First-principles data

HSE06 hybrid DFT predicts that a 2D form of boron antimonide has an E_vac − E_CBM of 4.15 eV.